## ferroelectric orthorhombic HfO$_2$, oxygen interstitial, charge +1, spin 1/2, about C1 symmetry, nucleus: Hf with 8 O at 2.04 to 2.30 Å, 2.19 Å from the atom with the most spin
r2SCAN on HSE06 geometries results
remark: this charge is never the stable one; the electron may be partly the host's own; the isotropic part lacks core polarization
isotropic hyperfine coupling constant of ¹⁷⁷Hf: -9.41 MHz
dipolar ¹⁷⁷Hf hyperfine coupling constant T (A∥ = a$_{iso}$ + 2T): -0.36 MHz